## Al3 Ni1 in Pmmm, (001) biaxial strain, ε = -1.6%
GGA-PBEsol results
volume: 14 A^3/atom

## Li1 Na1 Pb2 S3 in Cm
PET-MAD-S 1.6 (machine-learned potential) results
volume: 26 A^3/atom